Computed values

Formula, Symmetry, Case, Method, Remark, Result
SrAu2SnS4, I222, -, MVS, -, directionally averaged hole effective mass (harmonic mean) 0.446 mₑ
Sb2STe2, R-3m, "two-dimensional crystal, 2 ML", r²SCAN+rVV10, -, directionally averaged hole effective mass (harmonic mean) 0.425 mₑ
Cu2AlGaSe2Te2, C2, -, PBEsol, -, directionally averaged hole effective mass (harmonic mean) 0.170 mₑ; arithmetic mean of the Voigt and Reuss shear moduli 27.17 GPa; VRH-averaged elastic modulus E 71.34 GPa; Γ-point frequency of the computational cell's topmost phonon branch 326.9 cm^-1; enthalpy of mixing ΔH_mix from the I212121 end members CuAlSeTe and CuGaSeTe 0.549 meV/atom; Poisson's ratio (Hill) 0.313
Mg2VI6, C2/m, "sheet, 1 layer", HSE06+D3(BJ), -, directionally averaged hole effective mass (harmonic mean) 1.475 mₑ; highest spin moment of any atom 2.818 Bohr magnetons
CsKIn2F6, R3, -, r2SCAN, -, "directionally averaged hole effective mass (harmonic mean) 1.852 mₑ; arithmetic mean of the Voigt and Reuss shear moduli 8.73 GPa; VRH-averaged elastic modulus E 24.19 GPa; enthalpy of mixing ΔH_mix from the R-3 end members KInF3 and CsInF3 10.10 meV/atom; Poisson's ratio (Hill) 0.385; speed of sound (longitudinal, polycrystalline) 3.278 km/s"
InAl2NP2, Imm2, -, PBEsol, -, directionally averaged hole effective mass (harmonic mean) 0.512 mₑ; arithmetic mean of the Voigt and Reuss shear moduli 48.90 GPa; VRH-averaged elastic modulus E 126.1 GPa; Poisson's ratio (Hill) 0.290; estimated Vickers hardness (empirical correlation) 7.383 GPa
Ba3Pb5O8, I4mm, -, PBEsol+D3, -, directionally averaged hole effective mass (harmonic mean) 1.797 mₑ
orthorhombic AgGaS2, -, -, PBEsol, -, directionally averaged hole effective mass (harmonic mean) 0.382 mₑ
Bi3SbGe2O10, P1, -, r2SCAN, doubtful, directionally averaged hole effective mass (harmonic mean) 4.440 mₑ
Pb4CdS5, I4, -, PBEsol, -, directionally averaged hole effective mass (harmonic mean) 0.319 mₑ; arithmetic mean of the Voigt and Reuss shear moduli 26.77 GPa; VRH-averaged elastic modulus E 69.44 GPa; elastic tensor component C11 118.8 GPa; elastic tensor component C12 43.49 GPa
ScBi2SbTe6, Pm, "two-dimensional crystal, 1-layer slab", r²SCAN+D3(BJ), -, directionally averaged hole effective mass (harmonic mean) 0.573 mₑ
Fr2AgAuCl6, I4/mmm, -, r²SCAN+rVV10, -, directionally averaged hole effective mass (harmonic mean) 0.576 mₑ
GaAl4P2As3, R3m, -, r²SCAN+SOC, -, directionally averaged hole effective mass (harmonic mean) 0.263 mₑ
CsRb3OBr2, Immm, -, PBEsol, doubtful: the gap is so narrow that the bands may be inverted, directionally averaged hole effective mass (harmonic mean) 0.805 mₑ
Rb2CdSbH, P21/m, -, HISS+SOC, doubtful, directionally averaged hole effective mass (harmonic mean) 2.082 mₑ
Ba3AsPS8, P3m1, -, PBEsol+D3(BJ), doubtful, directionally averaged hole effective mass (harmonic mean) 0.582 mₑ
Sn3S4Se2, C2/m, -, LDA, doubtful, directionally averaged hole effective mass (harmonic mean) 0.493 mₑ
LiSr4B3N6, Im-3m, -, HSE06, -, directionally averaged hole effective mass (harmonic mean) 0.732 mₑ
GaAlSe3, C2/m, "sheet, 2 layers", GAM, -, directionally averaged hole effective mass (harmonic mean) 2.712 mₑ
RbHgBr3, C2/m, -, LDA, -, directionally averaged hole effective mass (harmonic mean) 1.082 mₑ
BaZrO3, R-3, -, r²SCAN+rVV10, -, directionally averaged hole effective mass (harmonic mean) 2.974 mₑ
Cd6ZnHgS6Te2, P1, -, r2SCAN, doubtful, directionally averaged hole effective mass (harmonic mean) 0.316 mₑ
YLuCl2Br4, C2, -, r²SCAN+D3(BJ), -, directionally averaged hole effective mass (harmonic mean) 1.391 mₑ; arithmetic mean of the Voigt and Reuss shear moduli 6.44 GPa; VRH-averaged elastic modulus E 16.32 GPa; enthalpy of mixing ΔH_mix from the C2/m end members YClBr2 and LuClBr2 0.148 meV/atom; Poisson's ratio (Hill) 0.268
CuTa2O6, P-1, -, r2SCAN, doubtful, directionally averaged hole effective mass (harmonic mean) 1.107 mₑ
Mg3Be3NiO8, C2/m, -, AK13, -, directionally averaged hole effective mass (harmonic mean) 1.583 mₑ
LiAlS2, I-42d, -, r2SCAN, -, directionally averaged hole effective mass (harmonic mean) 0.761 mₑ
B2NP, Pmc2_1, -, r2SCAN, -, directionally averaged hole effective mass (harmonic mean) 0.301 mₑ
Cs3RbPt2Bi4, Amm2, -, r2SCAN, doubtful, directionally averaged hole effective mass (harmonic mean) 1.087 mₑ
Sc2AlInN4, Pm, -, PBEsol, doubtful, directionally averaged hole effective mass (harmonic mean) 2.053 mₑ
LiAgHgSiSe4, Pc, -, PBEsol, doubtful, directionally averaged hole effective mass (harmonic mean) 0.583 mₑ
Ca2Pd2TeSeO12, C2, -, r²SCAN+D3(BJ)-ATM, doubtful, directionally averaged hole effective mass (harmonic mean) 4.693 mₑ
GaB3N4, P-43m, -, LMBJ, -, directionally averaged hole effective mass (harmonic mean) 0.707 mₑ